DFT results

We ran r2SCAN+rVV10//rev-vdW-DF2 on an adlayer of CH3 on Si-terminated C49-TiSi2(021) (axes a < c < b) (1.36 nm² cell) (remark: not checked against measurements) and found that its average E_ads at 0.7 adsorbates/nm², negative for exothermic adsorption is -2.68 eV, its average E_ads at 3.7 adsorbates/nm², negative for exothermic adsorption is -2.50 eV, its average E_ads at 5.2 adsorbates/nm², negative for exothermic adsorption is -2.44 eV, its average E_ads at 7.4 adsorbates/nm², negative for exothermic adsorption is -2.33 eV and its average E_ads at 8.8 adsorbates/nm², negative for exothermic adsorption is -2.17 eV.
When a NO overlayer on the Si-terminated (011) face of IrSi (b < a < c axis setting) (1.57 nm² cell) is calculated with rev-vdW-DF2 (remark: not checked against measurements; lies above a mixture of thinner and denser layers in rev-vdW-DF2), the average E_ads at 5.1 adsorbates/nm², negative for exothermic adsorption is -1.66 eV.
We ran r2SCAN+rVV10//rev-vdW-DF2 on ethylbenzene-covered Ru(10-15) (1.35 nm² cell, PhEt: ethylbenzene) (remark: not checked against measurements) and found that its average E_ads at 0.7 adsorbates/nm², negative for exothermic adsorption is -3.06 eV, its average E_ads at 1.5 adsorbates/nm², negative for exothermic adsorption is -2.99 eV, its average E_ads at 2.2 adsorbates/nm², negative for exothermic adsorption is -2.67 eV and its average E_ads at 3.0 adsorbates/nm², negative for exothermic adsorption is -2.42 eV.
We ran r2SCAN+rVV10//rev-vdW-DF2 on C6H6 adlayer on the Si-terminated MoSi2(112) surface (tetragonal phase) (1.24 nm² cell) (remark: not checked against measurements; the surface itself rearranges; a forced packing, past saturation) and found that its average E_ads at 3.2 adsorbates/nm², negative for exothermic adsorption is 0.83 eV.
When PF3(ads) on CoSi2(110), mixed Co–Si termination (1.21 nm² cell) is calculated with r2SCAN+rVV10//rev-vdW-DF2 (remark: not checked against measurements), the average E_ads at 0.8 adsorbates/nm², negative for exothermic adsorption is -1.79 eV, the average E_ads at 1.6 adsorbates/nm², negative for exothermic adsorption is -1.82 eV, the average E_ads at 2.5 adsorbates/nm², negative for exothermic adsorption is -1.83 eV, the average E_ads at 3.3 adsorbates/nm², negative for exothermic adsorption is -1.85 eV, the average E_ads at 4.1 adsorbates/nm², negative for exothermic adsorption is -1.81 eV and the average E_ads at 4.9 adsorbates/nm², negative for exothermic adsorption is -1.79 eV.
When C2H4* on Rh(211) (1.07 nm² cell) is calculated with r2SCAN+rVV10//rev-vdW-DF2 (remark: the slab's lower magnetic state isn't used), the average E_ads at 6.6 adsorbates/nm², negative for exothermic adsorption is -1.28 eV.
We ran optB88-vdW//rev-vdW-DF2 on NO(ads) on CoAl(110), mixed Al–Co termination (0.91 nm² cell) (remark: not checked against measurements) and found that its average E_ads at 15.4 adsorbates/nm², negative for exothermic adsorption is -1.70 eV and its average E_ads at 17.6 adsorbates/nm², negative for exothermic adsorption is -1.42 eV.
When a 1,3-cyclohexadiene overlayer on iridium(211) (1.09 nm² cell, chd: 1,3-cyclohexadiene) is calculated with RPBE//rev-vdW-DF2 (remark: not checked against measurements), the average E_ads at 0.9 adsorbates/nm², negative for exothermic adsorption is -2.04 eV, the average E_ads at 1.8 adsorbates/nm², negative for exothermic adsorption is -1.87 eV and the average E_ads at 2.7 adsorbates/nm², negative for exothermic adsorption is -1.18 eV.
When CO(ads) on NiAl(110), mixed Al–Ni termination (0.94 nm² cell) is calculated with rev-vdW-DF2 (remark: not checked against measurements), the average E_ads at 12.8 adsorbates/nm², negative for exothermic adsorption is -0.93 eV.
When an adlayer of CO on Co/Si-terminated CoSi(100) (1.17 nm² cell) is calculated with r2SCAN+rVV10//rev-vdW-DF2 (remark: not checked against measurements; a forced packing, past saturation; the slab's lower magnetic state isn't used), the average E_ads at 13.7 adsorbates/nm², negative for exothermic adsorption is -0.99 eV and the average E_ads at 15.4 adsorbates/nm², negative for exothermic adsorption is -0.73 eV.
When PF3* on Pt(111) (1.29 nm² cell) is calculated with optB88-vdW//rev-vdW-DF2, the average E_ads at 5.4 adsorbates/nm², negative for exothermic adsorption is -1.53 eV.
We ran rev-vdW-DF2 on NO(ads) on HfN(100), mixed Hf–N termination (1.03 nm² cell) (remark: not checked against measurements; the surface itself rearranges; the program warned about an electronic state; may be far too high, as forms that rebuild the surface were set aside) and found that its average E_ads at 8.8 adsorbates/nm², negative for exothermic adsorption is -2.20 eV.
We ran rev-vdW-DF2 on NO* on Cu(111) (0.9 nm² cell) and found that its average E_ads at 14.4 adsorbates/nm², negative for exothermic adsorption is -1.12 eV and its average E_ads at 17.7 adsorbates/nm², negative for exothermic adsorption is -0.93 eV.
We ran r2SCAN+rVV10//rev-vdW-DF2 on NO* on Mo(111) (1.2 nm² cell) and found that its average E_ads at 0.8 adsorbates/nm², negative for exothermic adsorption is -3.62 eV, its average E_ads at 3.3 adsorbates/nm², negative for exothermic adsorption is -3.77 eV, its average E_ads at 7.5 adsorbates/nm², negative for exothermic adsorption is -3.49 eV and its average E_ads at 9.2 adsorbates/nm², negative for exothermic adsorption is -3.23 eV.
When CO adlayer on Si-terminated NiSi2(111) (1.15 nm² cell) is calculated with rev-vdW-DF2 (remark: not checked against measurements), the average E_ads at 0.9 adsorbates/nm², negative for exothermic adsorption is -0.26 eV, the average E_ads at 3.5 adsorbates/nm², negative for exothermic adsorption is -0.35 eV and the average E_ads at 5.2 adsorbates/nm², negative for exothermic adsorption is -0.35 eV.
When the NH3* adlayer on TiSi(210) (Si termination, b < c < a) (0.97 nm² cell) is calculated with r2SCAN+rVV10//rev-vdW-DF2 (remark: not checked against measurements), the average E_ads at 7.2 adsorbates/nm², negative for exothermic adsorption is -0.65 eV and the average E_ads at 8.2 adsorbates/nm², negative for exothermic adsorption is -0.56 eV.